Computed values

We ran r2SCAN+rVV10 on ZrSn₂Se₆ [R3̄m] and found that its atomic volume is 26 Å3/atom.

When Fe₃CoGe₄ [R3] is calculated with r²SCAN, the maximum local magnetic moment is 2.11 μ_B, the saturation magnetization is 0.00 T, the magnitude of the spin polarisation P at the Fermi energy is 0.00 % and the lowest energy among non-FM spin configurations, referenced to FM is -6 meV per magnetic atom.

When CuGa₂VN₄ [P222₁] is calculated with r²SCAN, the calculated density is 5.78 g/cm^3, the signed distance to the hull of all other phases (positive above) is 92 meV atom⁻¹ and the cohesive energy per atom is 4.75 eV/atom.

We ran r2SCAN+rVV10 on V2Se3 [R-3c] and found that its calculated density is 5.68 g/cm^3, its signed distance to the hull of all other phases (positive above) is 49 meV atom⁻¹, its cohesive energy per atom is 4.56 eV/atom and its total DOS at the Fermi energy is 0.85 per eV per atom.

When IrSe2 [P-3m1] is calculated with r²SCAN, the E_form is -0.3 eV/atom.

When Sr₃(BO₃)₂ [R3̄c] is calculated with the RPA on formation and cohesion (on r2SCAN's orbitals), the E_f (RPA) is -3.14 eV/atom and the RPA cohesive energy is 5.91 eV/atom.

When Ca2CuTeO6 [P21/c] is calculated with r²SCAN, the net magnetic moment μ is 0.0 μ_B/atom.

When LiBaLaTeO₆ [R3] is calculated with HSE06, the calculated energy band gap is 5.3 eV.

When AgBS2 [I-42d] is calculated with r²SCAN, the calculated density is 4.70 g/cm^3, the signed distance to the hull of all other phases (positive above) is 44 meV atom⁻¹ and the cohesive energy per atom is 4.07 eV/atom.

When SrCo₂GeO₆ [C2/c] is calculated with r2SCAN+U, the E_form is -1.9 eV/atom.

We ran r²SCAN on Cr₆PdGa₄ [Cmc2₁] and found that its bulk modulus is 94 GPa.

We ran r²SCAN on Ta₂Nb₂C₃ [C2/m] and found that its bulk modulus is 267 GPa.

We ran r²SCAN on Ba3RuP3 [P1] and found that its calculated density is 5.14 g/cm^3, its signed distance to the hull of all other phases (positive above) is 68 meV atom⁻¹, its cohesive energy per atom is 4.36 eV/atom and its total DOS at the Fermi energy is 0.11 per eV per atom.

We ran r2SCAN+U on MgTiTeO₆ [P312] and found that its atomic volume is 11 Å3/atom.

When V2MoO5 [P21/c] is calculated with r2SCAN+U, the calculated energy band gap is 0.0 eV.

When CaMg₇V₆O₁₄ [R3̄] is calculated with r2SCAN+U, the maximum local magnetic moment is 2.20 μ_B, the saturation magnetization is 0.00 T and the lowest energy among non-FM spin configurations, referenced to FM is -218 meV per magnetic atom.

When ordered Ba₀.₃₇₅Sr₀.₁₂₅Ca₀.₅ReO₃ [Pm] is calculated with HSE06, the calculated E_g (direct) is 1.49 eV, the calculated density is 5.92 g/cm^3 and the signed distance to the hull of all other phases (positive above) is 169 meV atom⁻¹.

We ran r2SCAN+rVV10 on SnP₂S₇ [Aea2] and found that its net magnetic moment μ is 0.0 μ_B/atom.

When NiScAlS4 [Cmc21] is calculated with r2SCAN+rVV10, the calculated density is 3.26 g/cm^3, the signed distance to the hull of all other phases (positive above) is 26 meV atom⁻¹ and the cohesive energy per atom is 4.96 eV/atom.

We ran r2SCAN+U on Ru₂VO₆ [Pc] and found that its calculated density is 6.31 g/cm^3 and its signed distance to the hull of all other phases (positive above) is 3 meV atom⁻¹.

We ran r²SCAN on ZrVZn [Imm2] and found that its net magnetic moment μ is 0.0 μ_B/atom.

When Ag₂Zn₂O₅ [P1] is calculated with r²SCAN, the atomic volume is 14 Å3/atom.

We ran r²SCAN on CuNbO4 [P21/c] and found that its calculated density is 5.51 g/cm^3, its signed distance to the hull of all other phases (positive above) is 146 meV atom⁻¹ and its cohesive energy per atom is 5.42 eV/atom.

When Ti4Si [P4/nmm] is calculated with r²SCAN (remark: the magnetic order is undecided), the net magnetic moment μ is 0.1 μ_B/atom.